Calculated properties

Within PET-OMat-S+D3(BJ) (machine-learned potential), ordered Al0.25In0.5Ga0.25As0.25P0.75 in Cm is found to have an excess enthalpy over a mechanical mixture of P-42m AlIn2GaAs4 and P-42m AlIn2GaP4 of 4.900 meV per atom.